Calculated properties

With r2SCAN and r2SCAN+rVV10, we obtain for Te2Se (R3m) (remark: signs depend on the cell's orientation) an ionic contribution to the Pockels coefficient r22 of -9.50 pm/V, an ionic contribution to the Pockels coefficient r33 of -3.51 pm/V, an ionic contribution to the Pockels coefficient r51 of 3.39 pm/V and an ionic contribution to the Pockels coefficient r13 of -0.48 pm/V.
Calculations on La2SeSF2 (P4mm) with r²SCAN (remark: signs depend on the cell's orientation) yield an ionic contribution to the Pockels coefficient r13 of -0.64 pm/V, an ionic contribution to the Pockels coefficient r33 of 0.67 pm/V and an ionic contribution to the Pockels coefficient r51 of -0.03 pm/V.
Calculations on CsCa(CO3)F (P-62m) with r²SCAN (remark: signs depend on the cell's orientation) yield an ionic contribution to the Pockels coefficient r11 of -0.98 pm/V.
With r²SCAN, we obtain for CuGa3P2Se2 (P-4m2) (remark: signs depend on the cell's orientation) an ionic contribution to the Pockels coefficient r51 of 0.13 pm/V and an ionic contribution to the Pockels coefficient r13 of 0.29 pm/V.